Simulation summary

We ran HSE06 on r2SCAN geometries on 4H-SiC (space group P6₃mc) with 1.56% of the Si atoms replaced by P (7.6×10²⁰ cm⁻³) (r2SCAN cell dimensions of the dopant-free crystal, periodic neutral dopants, k site 4-fold coordinated by C, local point group 3m, spin-orbit effects excluded) (remark: not checked against measurements; another form is close in energy, and other methods may prefer it) and found that its height of the Fermi level above the conduction band bottom in the undoped crystal with the same free-electron density and a uniform neutralising background is 0.291 eV.

We ran rev-vdW-DF2//r2SCAN+rVV10 on H2O adsorbed on hydroxylated monoclinic HfO2(-111), with 2.3 terminal OH and 2.3 bridging OH per nm² (coverage 0.76 per nm², intact) (remark: not checked against measurements) and found that its adsorption energy (negative if bound) is -1.23 eV.

When the CNH* → CN* + H* step on the Si-terminated RhSi(011) slab (MnP prototype, axes b < a < c) is calculated with rev-vdW-DF2 (remark: not checked against measurements), the energy change of the surface reaction, each species adsorbed on its own is 0.01 eV.

We ran HSE06 on r2SCAN geometries on an O atom (bonded to 1 In, 1 Ga and 1 Zn; 3.89 Å from the defect) at interstitial H (charge -1; as a hydroxyl; nearest metals Ga at 2.4 Å, Zn at 2.5 Å, Ga at 2.8 Å, Ga at 2.9 Å and In at 3.0 Å) in amorphous In-Ga-Zn oxide (In:Ga:Zn = 4:2:3) (remark: such values missed their lab check; a learned potential made the glass; it may ionize in a larger cell; metals trap two of the electrons, and in HSE06 such forms are almost never as stable as charge +1; includes a lasting rearrangement of the glass) and found that its ¹⁷O quadrupolar coupling constant C_Q is 7.04 MHz.

When the etch step (*Si)(*SiH)2SiH + H2(g) → (*Si)(*SiH)SiH2 + *SiH2 (H2 breaking the Si-Si chain bond) on H/Si(110) at a coverage of one H on every top-layer Si atom (cell area 1.25 nm²) is calculated with HSE06-D3(BJ)//r2SCAN+rVV10 (remark: r2SCAN+rVV10 missed its lab check on barriers), the ΔE‡ relative to the adsorbed reactants is 2.92 eV, the transition-state energy minus the sum of the isolated reactant energies is 2.87 eV and the reverse barrier height is 2.10 eV.

When a B_O center in ordered Hf0.5Zr0.5O2 [Cmmm] (site 4j, neighbors 2 × Hf + 1 × Zr, mean distance 2.10 Å) is calculated with hybrid DFT (HSE06) (remark: an unsure finite-size correction; the host's gap may be too narrow), the (5+/3+) thermodynamic transition level above the valence band edge is 3.15 eV and the (5+/3+) thermodynamic transition level below the conduction band edge is 2.17 eV.

When InCl2(OCH2CF3) → InCl2 + OCH2CF3 (gas phase) is calculated with ωB97M-V//ωB97X-D3(BJ) (remark: not checked against measurements), the 0 K bond dissociation energy is 3.14 eV.

We ran DFT (r2SCAN) on titanium nitride [Fm-3m] (stretched along [100] with all other stress components relaxed to a constant 8 GPa hydrostatic pressure, stress and strain in excess of their hydrostatic values) and found that its dilatation at 1% applied strain in tension is 0.7 %, its dilatation at 2.5% applied strain in tension is 1.7 %, its dilatation at 5% applied strain in tension is 3.3 % and its dilatation at 7.5% applied strain in tension is 5.1 %.

When an O vacancy holding one H in amorphous Ga-Zn oxide (Ga:Zn = 1:5) (charge -1, with H bonded to Zn at 1.64 Å, Ga at 1.83 Å, Zn at 2.20 Å, and 2.35 Å from the nearest O) is calculated with DFT (r2SCAN) (remark: a learned potential made the glass; this method's wavenumbers just missed their lab check), the frequency of the highest harmonic H mode is 1648 cm-1 and the Bader charge on H is -0.48 e.

When gaseous Ga(NMe2)2 (name: bis(dimethylamido)gallium) is calculated with binary-encounter-Bethe (BEB) theory on Hartree-Fock orbitals with an ωB97M-V threshold (remark: not checked against measurements), the rate coefficient for ionization by electron impact (Maxwell–Boltzmann distribution, k_BT_e = 2 eV) is 7.6e-16 m³/s, the rate coefficient for ionization by electron impact (Maxwell–Boltzmann distribution, k_BT_e = 3 eV) is 4.7e-15 m³/s, the rate coefficient for ionization by electron impact (Maxwell–Boltzmann distribution, k_BT_e = 5 eV) is 2.6e-14 m³/s and the rate coefficient for ionization by electron impact (Maxwell–Boltzmann distribution, k_BT_e = 10 eV) is 1.3e-13 m³/s.

When HfCp2Me2 adsorbed on bare RuO2(110) (coverage 0.85 per nm², reacted: split into HfC10H10 (on O and Ru) and C2H6 (unbound), 3 Hf-C bonds opened and 1 C-C bond formed) is calculated with rev-vdW-DF2 (remark: the same calculation in r2SCAN+rVV10 missed its lab check; other products may be lower), the reactive adsorption energy from the gas (negative if exothermic) is -5.21 eV.

When a Ta_Ga center in gallium phosphide is calculated with DFT (r2SCAN), the Bader charge of the Ta atom in charge state +2 is 1.74 e, the Bader charge of the Ta atom in charge state +1 is 1.60 e and the Bader charge of the Ta atom in charge state 0 is 1.42 e.

We ran ωB97M-V//ωB97X-D3(BJ) on the gas-phase reaction Si(CH3)3(OCH3) + Si(NH2)4 → Si(CH3)3(NH2) + Si(NH2)3(OCH3) (second reactant: a molecular model of an amino group; surface modeled: silicon nitride) and found that its Eckart tunneling correction factor for the highest transition state at 100 °C is 1, its Eckart tunneling correction factor for the highest transition state at 200 °C is 1, its Eckart tunneling correction factor for the highest transition state at 300 °C is 1 and its Eckart tunneling correction factor for the highest transition state at 400 °C is 1.

When a Zn atom (neighbours O at 1.89, 1.90, 1.93 and 2.10 Å; nearest metal Ga at 3.06 Å; 4.76 Å from the defect) at an O vacancy (charge +1; the missing O was bonded to 1 In, 1 Ga and 1 Zn; nearest metals In at 1.9 Å, Zn at 2.0 Å, Ga at 2.6 Å, Ga at 3.7 Å and Ga at 3.9 Å) in amorphous 1:2:1 indium-gallium-zinc oxide is calculated with DFT (r2SCAN) (remark: not checked against measurements; a learned potential made the glass; the isotropic part lacks core polarization; this form is never the stable one in HSE06), the zinc-67 isotropic hyperfine constant is 6.2 MHz, the zinc-67 principal hyperfine parameter A of smallest magnitude is 5.2 MHz, the ⁶⁷Zn hyperfine tensor eigenvalue of second-largest magnitude is 5.9 MHz and the principal ⁶⁷Zn hyperfine coupling constant of largest magnitude is 7.5 MHz.

When Cd2LaPd [Cmcm] (relaxed using the r2SCAN functional, a the shortest axis and b the longest) is calculated with r2SCAN + Boltzmann transport with a constant mean free path (remark: this method missed its lab check; a component's sign depends on the scattering that is assumed; so anisotropic that a polycrystal's value can lie far from the mean), the ordinary R_H at 295 K (H ∥ a, low-field limit, negative if electron-like) is 1.75 ×10⁻¹⁰ m³/C, the ordinary low-field Hall coefficient R_H for B ∥ b at 295 K (negative for electrons) is 4.82 ×10⁻¹⁰ m³/C, the low-field ordinary R_H (295 K, H ∥ c) is 4.19 ×10⁻¹⁰ m³/C and the direction-averaged ordinary low-field Hall coefficient R_H at 295 K (negative for electrons) is 3.59 ×10⁻¹⁰ m³/C.

When an Os_Zr center in monoclinic zirconia (N↑ − N↓ equivalent to 1 μB at q = +3 and 2 μB at q = +2) is calculated with HSE06 + one-dimensional multiphonon theory (remark: the host also self-traps holes; other routes probably dominate; the repulsion is overstated; such values missed their lab check badly, and real capture can be far faster), the hole capture cross-section σ_p at 300 K via direct multiphonon emission, defect charge q = +2 before capture is 1.5e-21 cm², the hole capture cross-section σ_p at 150 K via direct multiphonon emission, defect charge q = +2 before capture is 6.9e-23 cm², the hole capture cross-section σ_p at 450 K via direct multiphonon emission, defect charge q = +2 before capture is 5.7e-21 cm², the hole trapping coefficient at 300 K via direct multiphonon emission, trap charge state +2 prior to capture is 9.4e-15 cm³/s and the activation energy of the hole capture cross section near 300 K for charge state +2 is 0.10 eV.